Mn2Co3Ga [Cmmm] / r2SCAN meta-GGA / E_f: -0.19 eV/atom
barium monoaluminate [Ama2] / r2SCAN+D4 / lowest zone-center optical phonon frequency (negative if imaginary): 37.24 cm⁻¹ / mean electronic dielectric constant ε_∞: 2.876 / directionally averaged long-wavelength refractive index: 1.696 [experiment: BaAl2O4 (P63): refractive index 1.683 (at 589 nm)]
NaZn₂AlTe₄ [I4̄2m] / HISS / elastic stiffness coefficient c13: 34.61 GPa / elastic stiffness coefficient c33: 52.07 GPa / elastic stiffness coefficient c44: 19.07 GPa / isotropic Poisson ratio (VRH): 0.339 / longitudinal acoustic velocity (polycrystalline average): 3.623 km/s / transverse acoustic velocity v_T in polycrystalline form: 1.789 km/s
Ti₃SSe₃Te₂ [P3m1] / HSE06+D3(BJ) / calculated energy band gap: 0.00 eV